DFT results

* α-cristobalite SiO2(101) surface with 4.9 single silanol groups/nm², reaction Ta-O-H* + LaCp3 → Ta-O-La(C5H5)2* + CpH (next cycle's ligand exchange; following O-H* + TaCl5 → O-TaCl4* + HCl and then O-TaCl4* + H2O → O-TaCl3(OH)* + HCl and then O-TaCl3(OH)* + H2O → O-TaCl2(OH)2* + HCl and then O-TaCl2(OH)2* + H2O → O-TaCl(OH)3* + HCl and then O-TaCl(OH)3* + H2O → O-Ta(OH)4* + HCl; the grafted Ta is bonded to one O and one OH of the surface), in-plane supercell area of 1.63 nm²: rev-vdW-DF2//r²SCAN+rVV10 (remark: not checked against measurements) initial-state adsorption energy ΔE_ads (negative if energetically favourable) -1.44 eV, ΔE_rxn (separated reactants → separated products) -0.85 eV, E_rxn at the preferred site among those considered (non-interacting reactants to non-interacting products) -1.20 eV, ΔE_rxn from separated reactants to products still adsorbed on the surface -1.55 eV, energy required to desorb the gaseous product 0.70 eV
* bond-breaking step that turns adsorbed HfH(NH)F into adsorbed Hf(NH)F plus hydrogen adatom on Hf/N-terminated HfN(100): harmonic transition-state theory on rev-vdW-DF2 (remark: this method missed its lab check on barriers) log10(k1/s⁻¹), forward step, T = 200 °C 4.0, log10(k1/s⁻¹), forward step, T = 300 °C 5.5, log10(k1/s⁻¹), forward step, T = 400 °C 6.6, log10 of the reverse rate coefficient in s⁻¹ per surface site at 300 °C, for unit coverages of the reacting species 9.3